First-principles data

| crystal | space group | theory | formation energy [eV per atom] |
|---|---|---|---|
| ZnCdTe2 | P-4m2, no. 115 | r2SCAN | -0.55 |